DFT results

1. MoAl₃ (space group C2/m): DFT (r2SCAN) E_f -0.35 eV per atom
2. GeTeSe (space group Pmm2): r2SCAN+rVV10 E_f -0.10 eV per atom
3. SrB4O7 (space group Cm): DFT (r2SCAN) bulk modulus 107 GPa
4. GeO2 (space group I4132): DFT (PBE) magnetic moment 0.00 μB per atom